DFT results

formula  symmetry  system  theory  remark  result
rutile GeO2  P42/mnm, no. 136  point defect N_i  r²SCAN  -  shortest N–O bond length, q = +1 1.22 angstrom; shortest N–O bond length, q = 0 1.30 angstrom; shortest N–O bond length, q = -1 1.39 angstrom
hydroxylated hexagonal La2O3(0001) (10.0 OH/nm²)  -  C atom (in C2H5S; bonded to 2 H, C and S) of reacted EtSH (split into C2H5S (on La) and H (on O)), adsorbate coverage of 0.83 per nm²  r2SCAN+rVV10  one of several forms of this termination; the surface is metastable, as it has a lower form; other products may be lower  bond distance R(C–H) 1.09 angstrom; C–C bond length 1.52 angstrom; bond distance R(C–S) 1.83 angstrom; vertical position with respect to the top non-H surface atom prior to adsorption 2.4 angstrom
gas-phase dissociative electron attachment e⁻ + Zr(vinyl)Cl3 → Zr(vinyl)Cl2⁻ (rearranged) + Cl  -  -  r2SCAN-D4//ωB97X-D3(BJ)  not checked against measurements  thermochemical threshold at 0 K 2.77 eV
the gas-phase dissociative electron attachment e⁻ + Al(SH) → Al + SH⁻  -  -  B2GP-PLYP-D3(BJ)//ωB97X-D3(BJ)  not checked against measurements  thermochemical threshold at 0 K 1.68 eV
gas-phase dissociative ionization e⁻ + TiCl4(SMe2) → TiCl3(SMe2) + Cl⁺ + 2 e⁻  -  -  r2SCAN-D4//ωB97X-D3(BJ)  not checked against measurements  thermochemical threshold at 0 K 16.63 eV
gas-phase DEA reaction Mo(O)HCl + e⁻ → MoOCl⁻ + H  -  -  ωB97M-V//ωB97X-D3(BJ)  not checked against measurements; a ground state's spin is unsure  thermochemical threshold at 0 K 1.41 eV
gas-phase cleavage of the parent ion CrOCl3⁺ into the fragment ion CrCl3⁺ and atomic O  -  -  ωB97M-V//ωB97X-D3(BJ)  not checked against measurements; unsure, as CCSD(T) disagrees; the double hybrid and the other functionals disagree  fragmentation energy at 0 K 3.65 eV
non-crystalline InGaZnO4  -  Ga atom (neighbours O at 1.81, 1.85 and 1.89 Å; H at 1.60 Å; nearest metal Ga at 3.18 Å; 1.6 Å from the defect) at an O vacancy holding two H (charge +2; as one H on metal and a hydroxyl; the missing O was bonded to 1 In, 1 Ga and 1 Zn; nearest metals Ga at 1.8 Å, In at 2.4 Å, Zn at 2.5 Å, Zn at 3.0 Å and Ga at 3.6 Å)  HSE06 on r2SCAN geometries  such values missed their lab check; a learned potential made the glass  gallium-71 quadrupolar coupling C_Q 13.1 MHz; EFG asymmetry parameter η 0.54
AlI4/γ-TiAl(110) (Al-terminated)  -  -  RPBE//rev-vdW-DF2  the same calculation in rev-vdW-DF2 missed its lab check  formation energy E_f with respect to solid aluminum and gaseous HI and H2 -4.08 eV
an O vacancy near the interface of Si2N2O on Si(001)  -  1.8 Å into the amorphous Si2N2O from interface 2, at a site bonded to 2 Si  HSE  one site in one model  net magnetic moment (spin only) in charge state +1 1 μB; shortest Si-Si distance across the vacancy in charge state +1 3.98 angstrom; highest Hirshfeld atomic spin density, on Si, q = +1 0.60 μB
amorphous SiO2 film surface with an areal OH density of 4.1/nm²  -  reaction O-H* + Ta(NMe2)5 → O-Ta(NMe2)4* + HNMe2 (Ta(NMe2)5 = pentakis(dimethylamido)tantalum), 1.45 nm² supercell  rev-vdW-DF2//r2SCAN+rVV10  not checked against measurements; one patch of a glass that a learned potential made; the slab has a lower form  ΔE, separated reactants → adsorbed products -1.67 eV; overall reaction energy, separated reactants to separated products -1.45 eV; by-product desorption energy 0.22 eV
wurtzite AlN doped with 50% Ga on the cation sites  -  cell and ions relaxed to zero stress, single Al24Ga24N48 SQS cell  GGA-PBEsol  -  c-axis longitudinal acoustic velocity with piezoelectric stiffening 9.08 km/s
vdW bilayer with a MoSe2 lower layer and a MoSSe upper layer (inner Se, central Mo, outer S) stacked AbA BaB  -  stacking sequence read from the bottom up, capital letters denote anions, lattice-matched by strain  optB86b-vdW  not checked against measurements  VB edge position relative to E_vac on the upper side -6.017 eV; CB edge position vs. top vacuum level -4.838 eV
polar orthorhombic (Pca21) Hf0.5Zr0.5O2 with Ca on 3.12% of the cation sites and compensating vacancies on 1.56% of the O sites  -  (111) film at -2% biaxial strain, one quasi-random Zr16Hf15CaO63 cell, uniform polarization reversal with oxygen crossing the cation planes, through Pbcm  r2SCAN+rVV10  this method missed its lab check; real films switch at far lower fields  intrinsic coercive field for forward switching, from the steepest slope of the energy path 15.8 MV/cm; ideal coercive field from the steepest point of the switching energy profile, backward 18.1 MV/cm
the second transition state in the aqueous cleavage of the Si-N bond of Si(NHSiH3)2(OH)-NHSiH3 (a cluster model of silicon nitride) by NH2OH (by its O)  -  3 further explicit waters, etchant at 1 mol/L, associative path; at this point: H transfer  B3LYP-D4/C-PCM  -  internuclear distance of the scissile Si–N bond to the leaving group 1.728 angstrom; magnitude of the imaginary wavenumber 1107 cm^-1
amorphous TiO2 film surface with an areal OH density of 4.1/nm²  -  bis(tert-butylimido)bis(dimethylamido)molybdenum adsorbed, 1.46 nm² supercell  r2SCAN+rVV10  one patch of a glass that a learned potential made  adsorption-induced change in cell dipole moment, positive with the positive end outward 0.97 e Å; ΔZPE for adsorption 0.22 eV; harmonic entropy change of adsorption, ΔS_ads(250 °C, 1 bar) -318 J/(mol K)
gas-phase dissociative ionization e⁻ + SiF2(OMe) → SiF2⁺ + OCH3 + 2 e⁻  -  -  ωB97M-V//ωB97X-D3(BJ)  not checked against measurements  thermochemical threshold at 0 K 13.40 eV
Mg-Zr co-doped wurtzite AlN with 8.33% Mg and 8.33% Zr on the cation sites  -  (0001) film, equibiaxial strain -1%, one SQS realization, cell contents Al40Mg4Zr4N48  r2SCAN+rVV10  -  mean qB(Al) 2.50 e; mean qB(Mg) 1.69 e; mean qB(Zr) 2.28 e; mean qB(N) -2.41 e
α-Fe  -  point defect Si_Fe  RPBE  this method missed its lab check  one third of the trace of the isotropic elastic dipole tensor, Tr(P)/3 (positive if the defect expands the lattice) 1.7 eV
triclinic HfZrO4  P-1, no. 2  point defect Y_Zr, alloy with an ordered atomic arrangement  DD-RSH-CAM  this method missed its lab check  transition level (+/-) above Ev 1.57 eV; transition level (+/-) below Ec 4.94 eV
SiH(CH3)3* fragmentation step giving SiH(CH3)2* + CH3* on an Ir(111) slab  -  -  r2SCAN+rVV10//rev-vdW-DF2  not checked against measurements  energy of reaction with all species adsorbed separately -1.01 eV
gas-phase protolysis Ru(C2H5)Cp(CO)2 + HI → RuCpI(CO)2 + C2H6  -  -  ωB97M-V//ωB97X-D3(BJ)  this method missed its lab check on transition metals' reaction enthalpies  H(products) − H(reactants) at 298 K -145.7 kJ mol⁻¹; ΔG_rxn (100 °C, 1 bar) -147.6 kJ mol⁻¹; ΔG_rxn (200 °C, 1 bar) -147.7 kJ mol⁻¹; ΔG_rxn (300 °C, 1 bar) -147.6 kJ mol⁻¹; ΔG_rxn (400 °C, 1 bar) -147.3 kJ mol⁻¹
the transition state of the gas-phase oxidative addition Co(CO)2(NO) + CH3OH → CoH(CH3O)(CO)2(NO)  -  singlet path  ωB97X-D3(BJ)  spin-contaminated  breaking oxygen–hydrogen bond distance 1.67 angstrom; Mayer bond order of the breaking O–H bond 0.17; Co···O separation in the nascent bond 1.95 angstrom; Mayer bond order of the forming Co-O bond 0.66; Co···H separation in the nascent bond 1.45 angstrom; Mayer bond order of the forming Co-H bond 0.66
O at an interstitial site in amorphous In-Ga oxide (In:Ga = 2:1 at. ratio)  -  local structure when q = 0: peroxide unit, O–Ga/O–In = 1.88/2.39 Å for one O and 1.90/2.23 Å for the other  r²SCAN  a learned potential made the glass; not checked against measurements, and a related check on crystals missed; one site in one model  transition level (0/2-) above Ev 0.47 eV
aqueous C4H3O5³⁻  -  singlet; ligand, in any protonation state: L-malate  ωB97M-V/SMD//B3LYP-D4 with no outer waters  -  IAO charge on the most negative donor atom -1.05 e
clean InP(110)  -  N atom (in C2H6N; bonded to 2 C, and to In of the surface) of the adsorbed product of the step SiMe3(NMe2) → SiMe3* + NMe2*, adsorbate coverage of 0.68 per nm²  r2SCAN ΔSCF on r2SCAN+rVV10 geometries  not checked against measurements; the product may have lower forms  shift in nitrogen 1s binding energy from its value for N bonded to 2 C and one Si in N,N-dimethyltrimethylsilylamine vapour -2.05 eV; N 1s core-level shift in the initial-state approximation, referenced to N bonded to 2 C and Si in gaseous Me3SiNMe2 0.21 eV; screening part of the nitrogen 1s core-level shift measured from N with 2 C and one Si as bonded neighbours in SiMe3(NMe2) vapour -2.26 eV
hydrogen-occupied oxygen vacancy (one H) in amorphous Ga2O3  -  -  HSE  a learned potential made the glass; not checked against measurements; the RPA puts such levels lower in energy  spread (1σ) of the +1/-1 defect transition level over sites 0.30 eV; σ of ε(+1/-1) over sites, after any downhill hop at each charge 0.25 eV
freestanding (101)-oriented tetragonal HfO2 (P42/nmc) thin film with a thickness of 6 cation layers  -  Miller indices based on a 3.6 × 3.6 × 5.2 Å unit cell, unpassivated, 2 Gd_Hf + 1 V_O per 45 Å² cell, Gd in the first subsurface cation layer  one-shot HSE06 on r2SCAN+rVV10 orbitals and geometries  not checked against measurements; the doped film is only metastable  energy to dissolve cubic bixbyite Gd2O3 in the host and precipitate monoclinic HfO2 -0.756 eV per Gd
cubic Co  Fm-3m, no. 225  unsupported nanowire of diameter 0.59 nm with its axis along [100], made, temperature 300 K, axial current flow, 9 atoms in the 1D unit cell  RPBE on rescaled PBEsol geometries  not checked against measurements  ballistic conductance 5.82 G₀; ballistic conductance normalised to cross-sectional area 1.59 ×10¹⁵ S/m²; bulk-normalized ballistic conductance per area 0.967; conductivity relative to bulk at the same constant relaxation time 0.943; majority-spin fraction of the ballistic conductance 48 %
gas-phase reaction MoCl5 + Si(NH2)3 → MoCl4 + SiCl(NH2)3  -  second reactant: a molecular model of a K centre, which is a threefold Si with an unpaired electron; surface modeled: silicon nitride  ωB97X-D3(BJ)  -  charge on Mo in the first product from Hirshfeld population analysis 0.61 e; d(Si–Cl) of the new bond in the second product 2.07 angstrom; Mayer bond index for the Si-Cl bond formed in the second product 1.10; Hirshfeld partial charge q(Si) in the second product 0.44 e
(2×1)-reconstructed Ge(100) surface with each dimer capped by one OH and one H and all OH on the same side of the row  -  band of the Ge-O stretch of O bonded to Ge and Hf (mixed with the Hf-O stretch of O bonded to Ge and Hf; motion of the slab's own bonds; the lower in wavenumber of 2 such; one mode per cell) at the reacting site after the step O-H* + Hf(NMe2)4 → O-Hf(NMe2)3* + HNMe2, cell area 1.3 nm²  rev-vdW-DF2  the product may have lower forms  average interatomic distance in the bonds that stretch 1.786 angstrom
Cu-Cu contact between fcc (111) faces with interfacial Si at 7.5 at/nm²  -  bottom-up stacking order, aligned close-packed rows, the two electrodes twinned with respect to each other  r²SCAN  an idealized interface; a lower structure may exist  σ_Bader(Si) 0.6 e/nm²